Simulation summary

Indium substituting for magnesium (InMg) in tetragonal MgZnGaAl2 in I4mm, tetragonal (sublattice concentration 1/5) was studied in DFT-LDA, where its D(E) averaged from about 0.4 eV below to about 0.4 eV above E_F equals 0.237 states/eV per atom. Within HSE, tetragonal ordered Rb2S0.5Se0.5 in P4/mmm, tetragonal is found to have a theoretical widest DOS gap near the Fermi level E_F of 2.761 eV and a theoretical HOMO-LUMO energy gap ΔE_HL of 2.761 eV. A neutral F vacancy (3-fold site) in LiCaUF8 in I-4 (33-atom cell) was studied in r²SCAN (remark: doubtful: the moment doesn't fit the electron count, so bands are partly filled on this k-mesh), where its total magnetic moment per cell equals 1.104 Bohr magnetons and its largest on-site spin moment equals 1.467 Bohr magnetons. Within HSE, a (110) slab of Tl5BiTe4 (roughly 9 angstroms thick, using the ordered phase's crystallographic axes, outermost thallium atoms replaced by rubidium) is found to have a theoretical band gap of 1.39 eV. Within HSE, ruthenium substituting for rhodium (RuRh) (11-fold site) in hexagonal ScRh6P4 in P-6, hexagonal (sublattice concentration 1/18) is found to have a D(E) averaged from about 0.4 eV below to about 0.4 eV above E_F of 0.327 states/eV per atom. Within PET-OMat-S (machine-learned potential), a neutral cesium vacancy defect (VCs) (next to 3 As and 9 Cs) in hexagonal caesium arsenide in P63cm, hexagonal (Cs-rich case, periodic cell with 24 atoms) is found to have a formation energy E_f of 0.53 eV. Pd substituting for Ge in Zr3GeO8 in I-42m (1 in 4) was studied in HSE, where its a-axis lattice constant equals 5.023 Å, its unit-cell parameter c equals 10.44 Å, its average bond length at the dopant site (4 nearest neighbors) equals 1.942 Å and its volume change per atom equals 0.693 %. Mercury substituting for sodium (HgNa) in orthorhombic Na2ZnSn2S6 in Fdd2, orthorhombic (sublattice concentration 1/8) was studied in GGA-PBEsol (remark: doubtful: the moment doesn't fit the electron count, so bands are partly filled on this k-mesh), where its total magnetic moment per cell equals 0.875 Bohr magnetons and its largest on-site spin moment equals 0.223 Bohr magnetons. Within GGA-PBEsol, monoclinic NiCu2Sn4(010) in C2/m, monoclinic (8.2 Å slab) (remark: doubtful) is found to have a D(E) averaged from about 0.2 eV below to about 0.2 eV above E_F of 0.498 states/eV per atom. Gallium substituting for indium (GaIn) in orthorhombic Zr4InN2 in Cmcm, orthorhombic (sublattice concentration 1/4) was studied in GGA-PBEsol (remark: doubtful: it relaxed to a cell whose proportions differ from the given one's by over 8%), where its D(E) averaged from about 0.4 eV below to about 0.4 eV above E_F equals 0.391 states/eV per atom. Within HSE, a neutral scandium vacancy defect (VSc) in rhombohedral MgScPd4Ga2 in R-3m, rhombohedral (calculated in a cell of 32 atoms) is found to have a D(E) averaged from about 0.4 eV below to about 0.4 eV above E_F of 0.367 states/eV per atom. Within r²SCAN, monoclinic ordered Ga0.5Al0.5P0.5Sb0.5(010) in Cm, monoclinic (10.2 Å slab) is found to have a theoretical smallest direct gap of 1.347 eV.